| formula | space group | system | method | result |
|---|---|---|---|---|
| cesium potassium palladium arsenide CsKPdAs$_2$ | #63 | temperature: 300 | Boltzmann equation in PET-OMAD, on a structure that the potential relaxed and DFT didn't | coherence fraction κ$_C$/κ$_L$ at 300 K (MLIP, BTE) 10 %; 4ph share of the total scattering rate of heat-carrying phonons at 300 K (phonon BTE with an ML potential) 19 %; Λ at κ$_{cum}$/κ$_L$ = 0.5 (MLP-based phonon BTE, 300 K) 13.3 nm |
| MgCrO4 | Cmcm | temperature: 300 | Boltzmann equation in PET-MAD, on a structure that the potential relaxed and DFT didn't | coherence fraction κ$_C$/κ$_L$ at 300 K (MLIP, BTE) 4 %; 4ph share of the total scattering rate of heat-carrying phonons at 300 K (phonon BTE with an ML potential) 9 %; Λ at κ$_{cum}$/κ$_L$ = 0.5 (MLP-based phonon BTE, 300 K) 20.7 nm |
| ZnCl2 | Pna21 | temperature: 300 | Boltzmann equation in PET-MAD, on a structure that the potential relaxed and DFT didn't | coherence fraction κ$_C$/κ$_L$ at 300 K (MLIP, BTE) 20 %; 4ph share of the total scattering rate of heat-carrying phonons at 300 K (phonon BTE with an ML potential) 24 %; Λ at κ$_{cum}$/κ$_L$ = 0.5 (MLP-based phonon BTE, 300 K) 7.7 nm |
| RbTaP2O8 | R-3 | temperature: 300 | Boltzmann equation in PET-MAD, on a structure that the potential relaxed and DFT didn't | coherence fraction κ$_C$/κ$_L$ at 300 K (MLIP, BTE) 14 %; 4ph share of the total scattering rate of heat-carrying phonons at 300 K (phonon BTE with an ML potential) 16 %; Λ at κ$_{cum}$/κ$_L$ = 0.5 (MLP-based phonon BTE, 300 K) 5.6 nm |
| strontium lanthanum oxide SrLa$_2$O$_4$ | #166 | temperature: 300 | Boltzmann equation in PET-MAD, on a structure that the potential relaxed and DFT didn't | coherence fraction κ$_C$/κ$_L$ at 300 K (MLIP, BTE) 8 %; 4ph share of the total scattering rate of heat-carrying phonons at 300 K (phonon BTE with an ML potential) 8 %; Λ at κ$_{cum}$/κ$_L$ = 0.5 (MLP-based phonon BTE, 300 K) 7.9 nm |
| Cs2NbAsO2 | Cmc21 | temperature: 300 | Boltzmann equation in PET-MAD, on a structure that the potential relaxed and DFT didn't | coherence fraction κ$_C$/κ$_L$ at 300 K (MLIP, BTE) 29 %; 4ph share of the total scattering rate of heat-carrying phonons at 300 K (phonon BTE with an ML potential) 26 %; Λ at κ$_{cum}$/κ$_L$ = 0.5 (MLP-based phonon BTE, 300 K) 3.3 nm |
| wurtz-stannite CdLi$_2$GeS$_4$ | - | temperature: 300 | Boltzmann equation in PET-MAD, on a structure that the potential relaxed and DFT didn't | coherence fraction κ$_C$/κ$_L$ at 300 K (MLIP, BTE) 2 %; 4ph share of the total scattering rate of heat-carrying phonons at 300 K (phonon BTE with an ML potential) 10 %; Λ at κ$_{cum}$/κ$_L$ = 0.5 (MLP-based phonon BTE, 300 K) 106.7 nm |
| silver neodymium telluride AgNdTe$_2$ | #18 | temperature: 300 | Boltzmann equation in PET-OMat, on a structure that the potential relaxed and DFT didn't | coherence fraction κ$_C$/κ$_L$ at 300 K (MLIP, BTE) 39 %; 4ph share of the total scattering rate of heat-carrying phonons at 300 K (phonon BTE with an ML potential) 13 %; Λ at κ$_{cum}$/κ$_L$ = 0.5 (MLP-based phonon BTE, 300 K) 17.9 nm; MLIP lattice thermal conductivity in the a direction at 300 K from the phonon BTE 0.59 W/(m·K); κ$_{lat}$ along the b axis at 300 K from the phonon Boltzmann equation with a machine-learned potential 0.56 W/(m·K); c-axis κ$_{lat}$ at 300 K from Boltzmann transport with a machine-learned force field 0.54 W/(m·K) |
| Na4MgCr3O12 | I-4 | temperature: 300 | Boltzmann equation in PET-MAD, on a structure that the potential relaxed and DFT didn't | coherence fraction κ$_C$/κ$_L$ at 300 K (MLIP, BTE) 61 %; 4ph share of the total scattering rate of heat-carrying phonons at 300 K (phonon BTE with an ML potential) 17 %; Λ at κ$_{cum}$/κ$_L$ = 0.5 (MLP-based phonon BTE, 300 K) 5.4 nm |
| magnesium molybdenum nitride MgMoN$_2$ | #194 | temperature: 300 | Boltzmann equation in PET-MAD, on a structure that the potential relaxed and DFT didn't | coherence fraction κ$_C$/κ$_L$ at 300 K (MLIP, BTE) 0.0 %; 4ph share of the total scattering rate of heat-carrying phonons at 300 K (phonon BTE with an ML potential) 2 %; Λ at κ$_{cum}$/κ$_L$ = 0.5 (MLP-based phonon BTE, 300 K) 59.7 nm |
| cadmium gold oxide CdAu$_2$O$_4$ | #88 | temperature: 300 | Boltzmann equation in PET-MAD, on a structure that the potential relaxed and DFT didn't | coherence fraction κ$_C$/κ$_L$ at 300 K (MLIP, BTE) 4 %; 4ph share of the total scattering rate of heat-carrying phonons at 300 K (phonon BTE with an ML potential) 13 %; Λ at κ$_{cum}$/κ$_L$ = 0.5 (MLP-based phonon BTE, 300 K) 28.2 nm |
| R-niobium pentoxide | - | temperature: 300 | Boltzmann equation in PET-MAD, on a structure that the potential relaxed and DFT didn't | coherence fraction κ$_C$/κ$_L$ at 300 K (MLIP, BTE) 5 %; 4ph share of the total scattering rate of heat-carrying phonons at 300 K (phonon BTE with an ML potential) 10 %; Λ at κ$_{cum}$/κ$_L$ = 0.5 (MLP-based phonon BTE, 300 K) 17.3 nm |
| K3RhCl6 | R-3 | temperature: 300 | Boltzmann equation in PET-MAD, on a structure that the potential relaxed and DFT didn't | coherence fraction κ$_C$/κ$_L$ at 300 K (MLIP, BTE) 41 %; 4ph share of the total scattering rate of heat-carrying phonons at 300 K (phonon BTE with an ML potential) 18 %; Λ at κ$_{cum}$/κ$_L$ = 0.5 (MLP-based phonon BTE, 300 K) 8.1 nm |
| ZnYAsS | #156 | temperature: 300 | Boltzmann equation in PET-MAD, on a structure that the potential relaxed and DFT didn't | coherence fraction κ$_C$/κ$_L$ at 300 K (MLIP, BTE) 1 %; 4ph share of the total scattering rate of heat-carrying phonons at 300 K (phonon BTE with an ML potential) 7 %; Λ at κ$_{cum}$/κ$_L$ = 0.5 (MLP-based phonon BTE, 300 K) 61.5 nm |
| rubidium palladium selenide Rb$_2$Pd$_3$Se$_4$ | #70 | temperature: 300 | Boltzmann equation in PET-MAD, on a structure that the potential relaxed and DFT didn't | coherence fraction κ$_C$/κ$_L$ at 300 K (MLIP, BTE) 10 %; 4ph share of the total scattering rate of heat-carrying phonons at 300 K (phonon BTE with an ML potential) 17 %; Λ at κ$_{cum}$/κ$_L$ = 0.5 (MLP-based phonon BTE, 300 K) 7.5 nm |
| beryllium palladium sulfide Be$_2$PdS$_3$ | #115 | temperature: 300 | Boltzmann equation in PET-MAD, on a structure that the potential relaxed and DFT didn't | coherence fraction κ$_C$/κ$_L$ at 300 K (MLIP, BTE) 0.0 %; 4ph share of the total scattering rate of heat-carrying phonons at 300 K (phonon BTE with an ML potential) 5 %; Λ at κ$_{cum}$/κ$_L$ = 0.5 (MLP-based phonon BTE, 300 K) 92.7 nm |